DFT results

Task: estimate the r2SCAN result for vacancy-compensated Mg-doped Pca2₁ ZrO<sub>2</sub>, Mg on 3.12% of cation sites and vacancies on 1.56% of O sites (fully relaxed, one Zr<sub>31</sub>MgO<sub>63</sub> SQS, lowest unconstrained polarization switching pathway found for 32 f.u.) (remark: not checked against measurements).
Answer: polarization switching barrier 29.0 meV per formula unit

Q: What does r2SCAN give for polar orthorhombic (Pca21) ZrO<sub>2</sub> with In on 12.5% of the cation sites and Ta on 12.5% of the cation sites (stress-free cell, one SQS of composition Zr<sub>24</sub>In<sub>4</sub>Ta<sub>4</sub>O<sub>64</sub>, uniform +P to -P reversal, polar ↔ spacer layers) (remark: not checked against measurements; another path to the same state is lower)?
A: The polarization switching barrier is 40.5 meV per formula unit.